DFT results

| Formula | System | Theory | Total spin-up minus spin-down population of the Ca atoms [electrons] | Total spin-up minus spin-down population of the Ga atoms [electrons] | Total spin-up minus spin-down population of the N atoms [electrons] | Total spin-up minus spin-down population of the Si atoms [electrons] |
|---|---|---|---|---|---|---|
| GaN | Si–Ca complex (Si_Ga–Ca_Ga), q = +1, S = 1/2, approximately C1 symmetry | DD-PBE0 on HSE06 geometries | 0.04 | -0.02 | 0.98 | 0.00 |